Computed values

formula & symmetry & system & functional & remark & result \\
\hline
Co2VTiSi2 & Pmc2_1, orthorhombic & -1.2% uniaxial strain along [001] & PET-OMat-S (machine-learned potential) & - & ΔE vs. the undeformed cell 1.179 meV atom⁻¹; uniaxial stress (+ tensile, − compressive) -2.425 GPa \\
MoW2O9 & Cmmm, orthorhombic & +2% biaxial strain in the (010) plane, other dimensions held & PET-OMAD-S (machine-learned potential) & - & ΔE vs. the undeformed cell 17.32 meV atom⁻¹; avg. in-plane stress (+ = tension) 8.871 GPa \\
HgSnSeTe & R3m, rhombohedral & - & PET-OMAD-S (machine-learned potential) & - & G_VRH 12.67 GPa; Hill-averaged Young's modulus 35.30 GPa; elastic constant C11 74.53 GPa; elastic constant C12 43.56 GPa; elastic constant C13 48.93 GPa; elastic constant C33 65.47 GPa \\
Hg2Ca3 & P4/mbm, tetragonal & +1.5% biaxial strain in the (110) plane, other dimensions held & PBE+D3(BJ) & - & density of electronic states g(E) within roughly 0.2 eV on either side of the Fermi level 0.790 states/eV per atom \\
NbVLi2O6 & R3, rhombohedral & - & PBEsol & - & formation energy per atom -2.5 eV per atom \\
Al2B4N3As3 & P3m1 & - & r2SCAN & - & calculated band gap 0.0 eV \\
SnSi5 & P21/m & +2% biaxial strain in the (001) plane, other dimensions held & PBEsol & doubtful: the gap is so narrow that the bands may be inverted & average electron effective mass 0.32 m_e \\
HfSeTe & - & sheet & PBE & - & ⟨d_NN⟩ 2.771 Å; vertical height h between the lowest and highest atoms 3.519 Å; a-axis lattice constant 3.787 Å; ⟨d⟩ from the Hf site to its 6 NNs 2.810 Å \\